DFT results

| Crystal | Symmetry | Functional | ΔHf [eV atom⁻¹] |
|---|---|---|---|
| Sc2WRu5B2 | P4/mbm | r2SCAN meta-GGA | -0.57 |
| Rb2KAu3Sb2 | R-3m | r²SCAN+rVV10 | -0.49 |
| Y4GaI5 | C2/m | r²SCAN+rVV10 | -1.31 |
| Sr2Ca3Mg3 | Immm | r2SCAN meta-GGA | 0.01 |
| BaPtP2O7 | Pnma | r2SCAN meta-GGA | -2.33 |
| Sm2Ru3Si5 | P4/mnc | r2SCAN meta-GGA | -0.89 |
| Lu2HgO4 | C2/m | r2SCAN meta-GGA | -2.85 |
| MgTiIrIn | F-43m | r2SCAN meta-GGA | -0.49 |
| LaNiRhAs2 | P4/nmm | r2SCAN meta-GGA | -1.01 |
| YbMg2Cu9 | P6_3/mmc | r2SCAN meta-GGA | -0.16 |
| GdAuAl4Ge2 | R-3m | r2SCAN meta-GGA | -0.51 |
| KBaFe2Cl8 | P-1 | r²SCAN+U+rVV10 | -1.71 |
| DyCu4Ag | F-43m | r2SCAN meta-GGA | -0.25 |
| alpha′-Eu2SiO4 | - | r2SCAN meta-GGA | -3.22 |
| SrTcO3 | Imma | r2SCAN meta-GGA | -2.43 |
| SrMgRu2Ge2 | P4mm | r2SCAN meta-GGA | -0.43 |